Relaxed structures from a DFT study of the gas-phase protolysis Hf(N(CH3)2)4 + CH3CH(CH3)OH → Hf(CH3CH(CH3)O)(N(CH3)2)3 + HN(CH3)2

They can include metastable forms and fragments. Learned potentials proposed many of the starting structures.

A free molecule (9 C, 25 H, 1 Hf, 3 N and 1 O atoms, singlet), relaxed in ωB97X-D3(BJ):
39
pbc="F F F"
Hf 0.224 -0.168 0.34
C -2.423 2.341 -1.197
H -2.915 3.143 -1.771
H -2.903 2.277 -0.208
H -2.586 1.386 -1.724
C -0.927 2.605 -1.046
H -0.792 3.573 -0.524
C -0.221 2.683 -2.397
H 0.859 2.849 -2.257
H -0.623 3.504 -3.012
H -0.358 1.738 -2.95
O -0.342 1.603 -0.257
C -2.342 -1.504 -0.254
H -2.548 -0.617 0.375
H -2.92 -1.376 -1.191
H -2.76 -2.381 0.28
N -0.918 -1.639 -0.496
C -0.583 -2.779 -1.318
H -1.067 -2.728 -2.315
H 0.506 -2.829 -1.473
H -0.901 -3.733 -0.85
C 3.313 -0.932 0.578
H 3.761 -1.872 0.196
H 4.11 -0.161 0.563
H 3.026 -1.1 1.628
N 2.16 -0.533 -0.197
C 2.467 -0.277 -1.591
H 3.209 0.536 -1.718
H 1.557 0.028 -2.14
H 2.865 -1.177 -2.101
C -0.522 -1.363 3.182
H 0.208 -1.79 3.899
H -0.882 -2.185 2.542
H -1.383 -0.993 3.775
N 0.066 -0.318 2.373
C 0.543 0.807 3.154
H -0.267 1.283 3.742
H 0.966 1.587 2.494
H 1.342 0.512 3.864

The products' complex (11 C, 32 H, 1 Hf, 4 N and 1 O atoms, singlet), relaxed in ωB97X-D3(BJ):
49
pbc="F F F"
Hf -0.309 0.047 0.082
C -0.237 1.816 2.517
H -0.198 0.77 2.871
H 0.674 2.326 2.893
H -1.107 2.293 3.014
N -0.339 1.863 1.073
C -0.415 3.216 0.579
H 0.486 3.811 0.843
H -1.287 3.763 0.996
H -0.51 3.218 -0.517
C 0.514 1.368 -2.58
H 0.548 0.945 -3.606
H 0.466 2.472 -2.689
H 1.478 1.132 -2.096
N -0.587 0.846 -1.803
C -1.877 1.162 -2.37
H -2.688 0.76 -1.739
H -2.04 2.257 -2.458
H -2.009 0.734 -3.386
C 0.996 -2.192 -1.988
H 1.097 -3.176 -2.481
H 1.904 -1.969 -1.413
H 0.871 -1.424 -2.765
N -0.163 -2.142 -1.089
C -1.41 -2.47 -1.788
H -2.246 -2.444 -1.077
H -1.367 -3.46 -2.278
H -1.588 -1.704 -2.556
C -1.949 -2.093 1.717
H -0.975 -2.603 1.622
H -2.141 -1.98 2.804
H -2.728 -2.782 1.326
N -1.934 -0.82 1.035
C -3.151 -0.067 1.256
H -3.083 0.925 0.78
H -3.344 0.104 2.335
H -4.044 -0.58 0.841
C 3.143 1.111 0.681
H 4.007 1.519 1.23
H 3.466 0.876 -0.347
H 2.36 1.884 0.636
C 2.597 -0.144 1.359
H 2.294 0.126 2.39
C 3.645 -1.251 1.443
H 3.219 -2.145 1.925
H 4.524 -0.926 2.024
H 3.982 -1.532 0.431
O 1.468 -0.627 0.665
H -0.013 -2.812 -0.341

The reactants' complex (11 C, 32 H, 1 Hf, 4 N and 1 O atoms, singlet), relaxed in ωB97X-D3(BJ):
49
pbc="F F F"
Hf -0.322 0.345 -0.298
C 0.11 2.676 1.803
H -0.24 1.88 2.481
H 0.979 3.167 2.289
H -0.694 3.438 1.748
N 0.441 2.136 0.498
C 0.851 3.179 -0.423
H 1.777 3.689 -0.087
H 0.073 3.96 -0.547
H 1.047 2.761 -1.425
C -2.452 2.028 -1.528
H -2.32 3.031 -1.984
H -3.447 1.65 -1.843
H -2.495 2.172 -0.433
N -1.382 1.118 -1.882
C -1.277 0.914 -3.306
H -0.45 0.224 -3.53
H -2.206 0.483 -3.736
H -1.085 1.863 -3.851
C 0.635 -2.13 -1.898
H 0.585 -2.176 -3.005
H -0.347 -2.448 -1.51
H 1.379 -2.889 -1.574
N 0.961 -0.805 -1.423
C 2.216 -0.311 -1.941
H 2.421 0.705 -1.56
H 2.22 -0.253 -3.049
H 3.077 -0.95 -1.649
C -2.907 -1.31 -0.11
H -2.751 -1.157 -1.189
H -2.968 -2.402 0.075
H -3.897 -0.881 0.146
N -1.836 -0.694 0.652
C -2.046 -0.838 2.076
H -1.229 -0.369 2.644
H -2.091 -1.904 2.383
H -2.998 -0.37 2.401
C 0.964 -2.65 1.823
H 1.533 -3.59 1.756
H 0.475 -2.603 2.808
H 0.183 -2.653 1.049
C 1.893 -1.465 1.632
H 2.381 -1.545 0.646
C 2.941 -1.338 2.728
H 3.585 -0.459 2.563
H 3.587 -2.23 2.742
H 2.459 -1.239 3.713
O 1.064 -0.281 1.612
H 1.604 0.521 1.516
